First-principles data

a-SiO2 functionalized with OH at 4.1 groups/nm², C atom (in C12H33HfN4; bonded to 2 H, N and C; C-N 1.46 Å, C-C 1.53 Å; one of 3 alike) of reacted Hf(NEtMe)4 (turned into C12H33HfN4 (with H from the slab, on O)), adsorption density 0.69 nm⁻² by r²SCAN ΔSCF on r²SCAN+rVV10 geometries (remark: not checked against measurements; one small patch, and a learned potential made the glass; the surface is metastable, as it has a lower form; other products may be lower) => C 1s BE shift from C with 2 H, N and C as bonded neighbors in TEMAH vapor -0.63 eV, initial-state part of the C 1s shift (relative to C bonded to 2 H, N and C in gaseous Hf(NEtMe)4) -0.02 eV, final-state (screening) part of the C 1s shift (relative to C bonded to 2 H, N and C in gaseous Hf(NEtMe)4) -0.61 eV
amorphous InGaZnO4 generated with a cooling rate of 3 K/ps, O atom (bonded to 1 Ga and 3 Zn; 2.68 Å from the defect) at interstitial H (charge +1; as a hydroxyl; nearest metals Zn at 2.4 Å, Zn at 2.5 Å, In at 2.7 Å, Ga at 2.7 Å and Zn at 2.8 Å) by DFT-r2SCAN (remark: not checked against measurements; a learned potential made the glass; includes a lasting rearrangement of the glass; without the cell's charged background, about 0.2 eV higher per unit of positive charge; with the core hole its sign may differ) => initial-state ΔBE(O 1s) vs. the O mean in the defect-free film 0.23 eV, initial-state contribution to the O 1s binding energy shift, referenced to the same atom with no defect present -0.13 eV
the gas-phase dissociative electron attachment e⁻ + TeHI → TeH⁻ + I by CCSD(T)//ωB97X-D3(BJ) (remark: not checked against measurements) => thermochemical onset at 0 K -0.49 eV
gaseous CClI3, name: chlorotriiodomethane by binary-encounter-Bethe (BEB) theory on Hartree-Fock orbitals with an ωB97M-V threshold (remark: not checked against measurements) => Maxwellian EII rate coefficient at kT_e = 2 eV 9e-16 m³/s, Maxwellian EII rate coefficient at kT_e = 3 eV 6.6e-15 m³/s, Maxwellian EII rate coefficient at kT_e = 5 eV 3.8e-14 m³/s, Maxwellian EII rate coefficient at kT_e = 10 eV 1.7e-13 m³/s
single Cu adatom at a close-packed step on Cu(100) with Ag in every other edge site by DFT-PBEsol (remark: the same calculation in r2SCAN+rVV10 missed its lab check on metal adatoms; the adatom is metastable, as it's lower once it enters or rearranges the surface; the added element's arrangement is assumed) => E_ads at the step foot (vs. free atom, negative = bound) -3.846 eV
free pair of neutral boron and scandium atoms, zero of energy at infinitely separated atoms, lowest electronic state obtained by scalar-relativistic LDA (remark: not checked against measurements) => interaction potential at an internuclear distance of 1.4 Å 0.652 eV, interaction potential at an internuclear distance of 1.5 Å -0.634 eV, interaction potential at an internuclear distance of 1.6 Å -1.464 eV, interaction potential at an internuclear distance of 1.8 Å -2.728 eV
PhEt adsorbed on Ru(10-11), PhEt: ethylbenzene by detailed balance with unit sticking on r²SCAN+rVV10//rev-vdW-DF2 (remark: the same calculation in rev-vdW-DF2 missed its lab check on binding energies) => base-10 logarithm of the desorption rate constant in s⁻¹ at 200 °C -16.3, base-10 logarithm of the desorption rate constant in s⁻¹ at 300 °C -10.2, base-10 logarithm of the desorption rate constant in s⁻¹ at 400 °C -5.9
β-Si3N4(0001) with 6.0 OH and 6.0 NH per nm², reaction O-H* + HfCpCl3 → O-Hf(C5H5)Cl2* + HCl (HfCpCl3 = trichloro(cyclopentadienyl)hafnium), 1.50 nm² cell by HSE06-D3(BJ)//r²SCAN+rVV10 (remark: not checked against measurements; the slab has a lower form) => E(separated products) − E(separated reactants) -0.39 eV
monoclinic HfO2, sulfur on the oxygen site paired with the fluorine interstitial, O site (3 × Hf, 2.04–2.14 Å), q = -1 by DFT-r2SCAN => q_Bader(Hf) for one atom 2.0 Å from the defect center 2.57 e, q_Bader(Hf) for one atom 2.1 Å from the defect center 2.63 e, q_Bader(O) for one atom 2.4 Å from the defect center -1.35 e, q_Bader(Hf) for one atom 2.5 Å from the defect center 2.55 e, mean Bader charge on 2 O atoms at 2.7 Å from the defect centre -1.29 e, q_Bader(O) for one atom 3.0 Å from the defect center -1.26 e
amorphous WO3 with 4.1 OH per nm² (a model of tungsten's native oxide), reaction O-H* + Ru(EtCp)2 → O-Ru(EtCp)* + EtCpH (Ru(EtCp)2 = bis(ethylcyclopentadienyl)ruthenium) at a full inhibitor layer of acetic acid (bound by AcOH + OH* → C2H3O2* + H2O; 3.4 per nm²), less one molecule per cell,, 1.46 nm² cell, gas at 10 Pa by transition-state theory on optB88-vdW//r²SCAN+rVV10 (remark: not checked against measurements; from a constrained structure, not a true saddle; its electronic state is in doubt; one patch of a glass that a learned potential made; the separated products may be too high; with estimated vibrations) => log10 of the site-normalised net rate (s⁻¹) at 150 °C, parallel reactions not considered -4.8, log10 of the site-normalised net rate (s⁻¹) at 250 °C, parallel reactions not considered -3.2, log10 of the site-normalised net rate (s⁻¹) at 350 °C, parallel reactions not considered -2.7
the gas-phase dissociative ionization e⁻ + WCl4(NH2) → WCl3(NH2) + Cl⁺ + 2 e⁻ by B2GP-PLYP-D3(BJ)//ωB97X-D3(BJ) (remark: not checked against measurements) => thermochemical onset at 0 K 16.36 eV
β-Ga2O3(010) slab with a fluorinated surface holding 11.6 F per nm², reaction Ga(C2H5)* + 2 F* → Ga vacancy + GaF2(C2H5)(g) at a top Ga atom (originally bonded to 3 F and 2 O), in-plane supercell area: 1.37 nm2 by HSE06-D3(BJ)//r²SCAN+rVV10 (remark: not checked against measurements; the surface is metastable, as it has a lower form) => energy required for desorption of the etch product 4.17 eV